Calculated properties

With HSE06-D3(BJ)//r²SCAN+rVV10, we obtain for the reaction N-SiH2(NEt2)* + NH2 → N-SiH2(NEtCHMe)* + NH3 (hydrogen abstraction by a radical; following N-H* + SiH2(NEt2)2 → N-SiH2(NEt2)* + HNEt2; the grafted Si is bonded to one NH of the surface) on (0001) surface of β-Si$_{3}$N$_{4}$ covered with NH$_{2}$ (6.0 nm⁻²) and NH (6.0 nm⁻²) (simulation box cross-sectional area: 1.50 nm2) (remark: not checked against measurements; no other adsorption site was searched) an energy change on reactant adsorption (adsorbed minus separated) of -0.07 eV.
With RPBE//r²SCAN+rVV10, we obtain for the etch step (*Si)2(*SiCl)SiCl + Cl(g) → (*Si)(*SiCl)SiCl2 + *Si• (Cl• breaking the Si-Si back bond; biaxially strained by +2%) on mono-Cl-terminated Si(100)-(2×1) (one Cl bonded to each dimer atom) (periodic surface cell, 1.23 nm² in area) (remark: not checked against measurements; without the halogen atom's spin-orbit coupling) an energy of adsorption before the reaction step (negative if bound) of -0.11 eV and a reaction energy from the separated reactants to the product of -0.81 eV.
Calculations on the etch step (*Ge)GeCl3 + HCl(g) → *GeH + GeCl4(g) (HCl breaking the last Ge-Ge back bond) on Ge(111) surface with each topmost Ge atom bonded to one H atom (simulation box with 1.25 nm² in-plane area) with HSE06-D3(BJ)//r²SCAN+rVV10 with a ωB97M-V cluster correction (remark: not checked against measurements) yield an energy change on adsorption of the intact reactant (negative if bound) of -0.24 eV, a relative energy of the separated products (separated reactants = 0) of 0.53 eV, an energy of the adsorbed products relative to the separated reactants of 0.25 eV and a desorption energy E$_{des}$ of the volatile product of 0.28 eV.
With RPBE//r²SCAN+rVV10, we obtain for the reaction O-H* + Sn(OtBu)4 → O-Sn(OtBu)3* + tBuOH (first ligand exchange) on hydroxylated rutile-phase SnO$_{2}$(110) bearing 4.7 terminal and 4.7 bridging OH groups per nm² (slab model with a 1.29 nm² lateral cell) (remark: not checked against measurements; crowded by its periodic images; sensitive to the slab's thickness) an energy of adsorption before reaction, with negative values for bound states of 2.00 eV.
With HSE06-D3(BJ)//r²SCAN+rVV10, we obtain for the etch step (*Ge)2(*SiH)Ge• + XeF2(g) → (*Ge)2(*SiH)GeF + XeF(g) (the dangling bond taking F from XeF2) on H-terminated Si$_{0.5}$Ge$_{0.5}$(100)-(2×1) with one H per dimer atom (simulation box with 1.22 nm² in-plane area) (remark: not checked against measurements; one random arrangement of the alloy) an energy change on adsorption of the intact reactant (negative if bound) of -0.26 eV.
Calculations on the etch step (*NH)SiF3 + H2O(g) → *NH2 + SiF3(OH)(g) (H2O breaking the last Si-N back bond) on α-cristobalite SiO$_{2}$(101) slab terminated by 4.9 single Si–OH groups per nm² of surface (simulation box with 1.63 nm² in-plane area) with HSE06-D3(BJ)//r²SCAN+rVV10 (remark: not checked against measurements; the reference surface relaxed to a lower form) yield an energy change on adsorption of the intact reactant (negative if bound) of -0.67 eV, a relative energy of the separated products (separated reactants = 0) of 0.05 eV, a ΔE$_{rxn}$ (separated reactants → separated products, best site found) of -0.12 eV and an energy of the adsorbed products relative to the separated reactants of -0.97 eV.
With RPBE//r²SCAN+rVV10, we obtain for the reaction C3H8(g) → CH(CH3)2* + H* (dissociative adsorption; CH(CH3)2 goes to the Al atom and H to the N atom) at two bonded surface atoms (bare Al and bare N) on bare AlN(10-10) surface (slab model with a 1.23 nm² lateral cell) (remark: not checked against measurements) an energy of adsorption before reaction, with negative values for bound states of 0.11 eV and a reaction energy relative to the separated reactants of -0.71 eV.